r²SCAN with HSE06 band edges gives a S antisite on the Hg site (SHg) in Mg3HgS4 (magnesium mercury sulfide) (No. 31) a double donor level (2+/1+) above E_v of 0.44 eV, a double donor level (2+/1+) below E_c of 2.78 eV, a donor level (1+/0) above E_v of 0.92 eV, a donor level (1+/0) below E_c of 2.30 eV, an acceptor level (0/1−) above E_v of 2.09 eV and an acceptor level (0/1−) below E_c of 1.13 eV.
HSE06 predicts that S on Cl's site in ScOCl (Pmmn) has a transition level (3+/1+) above E_v of 0.87 eV, a transition level (3+/1+) below E_c of 5.13 eV, a donor level (1+/0) above E_v of 2.08 eV, a donor level (1+/0) below E_c of 3.92 eV, an acceptor level (0/1−) above E_v of 2.83 eV and an acceptor level (0/1−) below E_c of 3.17 eV.
r²SCAN with HSE06 band edges gives a H interstitial defect (H_i) in stannite copper magnesium tin sulfide a transition level (1+/1−) above E_v of 1.14 eV and a transition level (1+/1−) below E_c of 0.34 eV.
DD-RSH-CAM gives a H interstitial defect (H_i) in MgZrN2 (magnesium zirconium nitride) (No. 141) a donor level (1+/0) above E_v of 1.75 eV and a donor level (1+/0) below E_c of 0.00 eV.
HSE06 gives a Si substitutional on vanadium (Si_V) in vanadium pentoxide (No. 9) (Wyckoff position 4a (0, 0.13, 0)) a donor level (1+/0) above E_v of 0.53 eV, a donor level (1+/0) below E_c of 2.45 eV, an acceptor level (0/1−) above E_v of 0.65 eV and an acceptor level (0/1−) below E_c of 2.32 eV.
r²SCAN with HSE06 band edges predicts that an Y monovacancy (VY) in yttrium gallium garnet (Y3Ga5O12) (remark: further charges may be stable) has a triple acceptor level (2−/3−) above E_v of 2.39 eV and a triple acceptor level (2−/3−) below E_c of 2.96 eV.
r²SCAN with HSE06 band edges gives an Ag antisite on the Ca site (AgCa) in CaAgP (calcium silver phosphide) (No. 189) an acceptor level (0/1−) above E_v of 0.02 eV and an acceptor level (0/1−) below E_c of 0.13 eV.
PBE0 predicts that a Sc monovacancy neighboring a Zr substitutional on Sc (VSc–ZrSc) in cubic scandium oxide (remark: at or just beyond a band edge in HSE06) has a transition level (2−/4−) above E_v of 6.19 eV and a transition level (2−/4−) below E_c of 0.26 eV.
HSE06 gives a native Lu interstitial (Lu_i) in scheelite-type lutetium orthovanadate (remark: further charges may be stable) a triple donor level (3+/2+) above E_v of 2.30 eV, a triple donor level (3+/2+) below E_c of 1.87 eV, a transition level (2+/0) above E_v of 2.77 eV and a transition level (2+/0) below E_c of 1.41 eV.
r²SCAN+rVV10 with HSE06 band edges gives a N substitutional on O (NO) in Sr4As2O (No. 139) (remark: further charges may be stable) an acceptor level (0/1−) above E_v of 0.45 eV and an acceptor level (0/1−) below E_c of 1.38 eV.
HSE06 gives O vacancy in Rb2SbB3O8 (P21/c) (site 4e at 0.05 0.65 0.71) a double donor level (2+/1+) above E_v of 2.28 eV, a double donor level (2+/1+) below E_c of 3.39 eV, a donor level (1+/0) above E_v of 2.41 eV and a donor level (1+/0) below E_c of 3.26 eV.
PBE0 gives an oxygen–hafnium divacancy (VO–VHf) in monoclinic hafnium oxide (No. 14) (remark: the host may rearrange around v_Hf–v_O(+1); the host may rearrange around v_Hf–v_O(0)) a donor level (1+/0) above E_v of 1.81 eV.
DD-RSH-CAM gives N vacancy in Ca2GeSiN4 (I-4) an acceptor level (0/1−) above E_v of 3.79 eV and an acceptor level (0/1−) below E_c of 1.77 eV.
r²SCAN with HSE06 band edges predicts that F vacancy in Cs2HfF6 (P-3m1) has a donor level (1+/0) above E_v of 7.21 eV, a donor level (1+/0) below E_c of 2.36 eV, an acceptor level (0/1−) above E_v of 8.85 eV and an acceptor level (0/1−) below E_c of 0.72 eV.
HSE06 gives Br on Te's site in BiGaTe (Cm) (site 2a at 0.25 0 0.68) (remark: further charges may be stable) a transition level (1+/1−) above E_v of 1.40 eV and a transition level (1+/1−) below E_c of 0.10 eV.
HSE06 gives a Ge monovacancy (VGe) in Dy3CuGeSe7 (No. 173) (remark: 4f levels left out) a double donor level (2+/1+) above E_v of 0.69 eV, a double donor level (2+/1+) below E_c of 1.34 eV, a donor level (1+/0) above E_v of 0.85 eV, a donor level (1+/0) below E_c of 1.19 eV, a transition level (0/2−) above E_v of 0.98 eV and a transition level (0/2−) below E_c of 1.05 eV.
PBE0 gives a H interstitial defect neighboring an O monovacancy (H_i–V_O) in rock-salt magnesium oxide (remark: the atom fills the vacancy) a transition level (3+/1+) above E_v of 1.18 eV.
DD-RSH-CAM gives Mn on In's site in Na3Tm2InSe6 (C2/m) (remark: 4f levels left out) a donor level (1+/0) above E_v of 0.23 eV, a donor level (1+/0) below E_c of 2.44 eV, an acceptor level (0/1−) above E_v of 0.54 eV and an acceptor level (0/1−) below E_c of 2.14 eV.
r²SCAN with HSE06 band edges gives Mg on Cu's site in Cu2MgSnSe4 (I-4) (site 2c at 0 0.5 0.25) a donor level (1+/0) above E_v of 0.96 eV and a donor level (1+/0) below E_c of 0.01 eV.
HSE06 predicts that a Li substitutional on Zn (LiZn) in BaCaZnP2 (barium calcium zinc phosphide) (No. 36) has an acceptor level (0/1−) above E_v of 0.03 eV and an acceptor level (0/1−) below E_c of 1.17 eV.
HSE06 predicts that Se on Al's site in ZnAl2Se4 (I-4) (site 2b at 0 0 0.5) has a triple acceptor level (2−/3−) above E_v of 2.80 eV and a triple acceptor level (2−/3−) below E_c of 0.50 eV.
HSE06 gives an O monovacancy neighboring an Al substitutional on Zr (VO–AlZr) in m-zirconia a double donor level (2+/1+) above E_v of 0.69 eV, a double donor level (2+/1+) below E_c of 4.52 eV, a donor level (1+/0) above E_v of 4.22 eV, a donor level (1+/0) below E_c of 0.99 eV, an acceptor level (0/1−) above E_v of 4.56 eV and an acceptor level (0/1−) below E_c of 0.65 eV.
r²SCAN predicts that a N interstitial defect neighboring an As substitutional (N_i–As_Si) in silicon-I has a transition level (2+/0) above E_v of -0.08 eV.
r²SCAN with HSE06 band edges gives a C substitutional on N (CN) in Al11O15N (No. 1) an acceptor level (0/1−) above E_v of 3.29 eV and an acceptor level (0/1−) below E_c of 2.67 eV.
r²SCAN+rVV10 with HSE06 band edges gives O vacancy in C9H6CrO3 (P21/m) (site 4f at 0.43 0.06 0.28) an acceptor level (0/1−) above E_v of 3.72 eV and an acceptor level (0/1−) below E_c of 0.45 eV.
r²SCAN+rVV10 with HSE06 band edges gives Ge on As's site in As2SeS2 (P21/c) (site 4e at 0.29 0.67 0.98) a donor level (1+/0) above E_v of 0.34 eV, a donor level (1+/0) below E_c of 1.45 eV, an acceptor level (0/1−) above E_v of 0.73 eV and an acceptor level (0/1−) below E_c of 1.07 eV.
HSE06 predicts that Mg on Na's site in Na3SbO3 (I-43m) (remark: further charges may be stable) has a donor level (1+/0) above E_v of 3.34 eV and a donor level (1+/0) below E_c of 0.75 eV.
r²SCAN with HSE06 band edges gives a native O interstitial (O_i) in β-magnesium pyrovanadate a double donor level (2+/1+) above E_v of 1.05 eV, a double donor level (2+/1+) below E_c of 3.27 eV, a donor level (1+/0) above E_v of 1.54 eV, a donor level (1+/0) below E_c of 2.77 eV, a transition level (0/2−) above E_v of 2.79 eV and a transition level (0/2−) below E_c of 1.53 eV.
r²SCAN with HSE06 band edges predicts that a Sn substitutional on Bi (SnBi) in monoclinic Ba2BiTaO6 (remark: The perfect crystal gains by a distortion that a defect or a carrier set off in another calculation, so it is probably unstable at 0 K, and these numbers are for the undistorted form) has a transition level (1+/1−) above E_v of 2.55 eV and a transition level (1+/1−) below E_c of 0.98 eV.
r²SCAN with HSE06 band edges gives a native S interstitial (S_i) in orthorhombic perovskite calcium zirconium sulfide a triple donor level (3+/2+) above E_v of 0.17 eV, a triple donor level (3+/2+) below E_c of 1.86 eV, a transition level (2+/0) above E_v of 0.58 eV, a transition level (2+/0) below E_c of 1.45 eV, a transition level (0/2−) above E_v of 1.93 eV and a transition level (0/2−) below E_c of 0.09 eV.
HSE06 gives C on Si's site next to a vacancy of Ge in zinc-blende SiGe (F-43m) (an ordered alloy) (remark: C_Si–v_Ge(0) can rearrange into a lower defect; C_Si–v_Ge(-1) can rearrange into a lower defect) an acceptor level (0/1−) above E_v of 0.43 eV and an acceptor level (0/1−) below E_c of 0.66 eV.
r²SCAN with HSE06 band edges predicts that Li on Cd's site in K2CdO2 (Pbcn) has an acceptor level (0/1−) above E_v of 1.61 eV and an acceptor level (0/1−) below E_c of 1.12 eV.